Computed values

- Sr3CaRuN4 in P1, triclinic: AM05 (remark: doubtful: it includes the strain energy of another functional's geometry) E_mix (ref. Ca4RuN4 and Sr4RuN4, both P-1) 10.43 meV/atom